Calculated properties

Within PBEsol, RePdO4 [P21/c] is found to have a density of states within about 0.4 eV of the Fermi level of 0.448 states/eV per atom.